Computed values

When a (110)-oriented surface of tetragonal Hf₂N₅NbZr₂ (I4mm, tetragonal) (6.7-Å-thick slab) is calculated with HSE06, the electronic DOS in a window of about ±0.2 eV centered on the Fermi energy is 0.192 states/eV per atom.
When a sheet of Sc3CF3 (R-3) (2 layers) is calculated with HSE06+D3(BJ), the electronic DOS in a window of about ±0.2 eV centered on the Fermi energy is 0.317 states/eV per atom.
We ran r²SCAN+SOC on a (001)-oriented surface of triclinic Ag₃InLa₃ (P1̄, triclinic) (14.6-Å-thick slab) and found that its electronic DOS in a window of about ±0.2 eV centered on the Fermi energy is 0.909 states/eV per atom.
When rhombohedral CuInPd₂Sc₄ (R3̄m, rhombohedral) is calculated with r²SCAN, the electronic DOS in a window of about ±0.2 eV centered on the Fermi energy is 0.584 states/eV per atom.
We ran rev-vdW-DF2 on a (100)-oriented slab of NiSi₂Ti (thickness: approx. 11 Å, indexing: ordered cell, substitution: Zr for outermost Ti) and found that its electronic DOS in a window of about ±0.2 eV centered on the Fermi energy is 0.711 states/eV per atom.
We ran rVV10 on trigonal NiSe₂ (P3̄m1, trigonal) and found that its electronic DOS in a window of about ±0.2 eV centered on the Fermi energy is 0.502 states/eV per atom and its average Fermi velocity is 4.696 10⁵ m/s.
When a (010)-oriented surface of monoclinic Au₂Pd₅Zn₂ (C2/m, monoclinic) (4.0-Å-thick slab) is calculated with PBEsol, the electronic DOS in a window of about ±0.2 eV centered on the Fermi energy is 0.629 states/eV per atom.
When the (100) surface of CaCo2SiP (I4mm) (7.6 Å film) is calculated with r²SCAN+rVV10, the electronic DOS in a window of about ±0.2 eV centered on the Fermi energy is 0.740 states/eV per atom.
When a (112̄0)-oriented surface of trigonal Au₂Ge₂MgSr (P3̄m1, trigonal) (6.6-Å-thick slab) is calculated with LDA, the electronic DOS in a window of about ±0.2 eV centered on the Fermi energy is 0.507 states/eV per atom.
When a (010)-oriented surface of orthorhombic Ni₅Ti (Cmmm, orthorhombic) (10.5-Å-thick slab) is calculated with PBEsol, the electronic DOS in a window of about ±0.2 eV centered on the Fermi energy is 1.158 states/eV per atom.
When a (110)-oriented slab of Ag₂CaSr (approximately 11 Å thick, with Ba on the outermost Ca sites) is calculated with BEEF-vdW, the electronic DOS in a window of about ±0.2 eV centered on the Fermi energy is 0.869 states/eV per atom.
When a (101̄0)-oriented surface of hexagonal AlCuZr (P6̄2m, hexagonal) (22.7-Å-thick slab) is calculated with HSEsol, the electronic DOS in a window of about ±0.2 eV centered on the Fermi energy is 0.454 states/eV per atom.
When a (110)-oriented surface of orthorhombic La₂NiSn₄ (Amm2, orthorhombic) (8.0-Å-thick slab) is calculated with PBEsol, the electronic DOS in a window of about ±0.2 eV centered on the Fermi energy is 0.745 states/eV per atom.
We ran MS1 on a (110)-oriented slab of MgPd₂Zr (approximately 9 Å thick, with Sn on the outermost Mg sites) (remark: doubtful) and found that its electronic DOS in a window of about ±0.2 eV centered on the Fermi energy is 0.690 states/eV per atom.
When the (110) surface of MgRuIrGe (F-43m) (6.4 Å film) is calculated with PBEsol, the electronic DOS in a window of about ±0.2 eV centered on the Fermi energy is 0.896 states/eV per atom.
We ran vdW-DF3-opt2 on a (110)-oriented surface of orthorhombic Mo₃Nb₂Ti (Amm2, orthorhombic) (7.8-Å-thick slab) and found that its electronic DOS in a window of about ±0.2 eV centered on the Fermi energy is 1.193 states/eV per atom.
When ZrIrGa2 (Cmcm) is calculated with PBEsol, the electronic DOS in a window of about ±0.2 eV centered on the Fermi energy is 0.419 states/eV per atom, the Hill-averaged shear modulus G_H is 62.59 GPa, the E_Hill is 166.5 GPa, the Hill-averaged Poisson ratio is 0.331, the aggregate compressional wave velocity V_P is 4.794 km/s and the aggregate shear-wave velocity V_S is 2.412 km/s.
When a (010)-oriented surface of orthorhombic Ag₃AuMg (Cmcm, orthorhombic) (10.4-Å-thick slab) is calculated with PBEsol, the electronic DOS in a window of about ±0.2 eV centered on the Fermi energy is 0.289 states/eV per atom.
We ran PBEsol on a (100)-oriented surface of tetragonal Nb₄W₅ (I4/mmm, tetragonal) (19.2-Å-thick slab) and found that its electronic DOS in a window of about ±0.2 eV centered on the Fermi energy is 0.732 states/eV per atom.
We ran HSE06 on ZrPd2Si2 (Cmc21) and found that its electronic DOS in a window of about ±0.2 eV centered on the Fermi energy is 0.306 states/eV per atom.
When the (010) surface of Y6Sb5Se (C2/m) (6.4 Å film) is calculated with HSE06, the electronic DOS in a window of about ±0.2 eV centered on the Fermi energy is 0.459 states/eV per atom.
We ran PBEsol on a (100)-oriented surface of tetragonal B₂CRh₂Tb (I4/mmm, tetragonal) (7.5-Å-thick slab) and found that its electronic DOS in a window of about ±0.2 eV centered on the Fermi energy is 1.343 states/eV per atom, its electron spin polarization in an energy window around E_F is -75.34 % and its maximum site-projected spin moment is 5.879 μ_B.
We ran PBEsol on orthorhombic PdSi₂Zr₂ (Immm, orthorhombic) and found that its electronic DOS in a window of about ±0.2 eV centered on the Fermi energy is 0.627 states/eV per atom, its Hill-averaged shear modulus G_H is 98.61 GPa, its E_Hill is 246.7 GPa, its Hill-averaged Poisson ratio is 0.251, its aggregate compressional wave velocity V_P is 6.560 km/s and its aggregate shear-wave velocity V_S is 3.784 km/s.
We ran BEEF-vdW on a (010)-oriented surface of orthorhombic InO₄W (Cmmm, orthorhombic) (14.1-Å-thick slab) and found that its electronic DOS in a window of about ±0.2 eV centered on the Fermi energy is 0.507 states/eV per atom.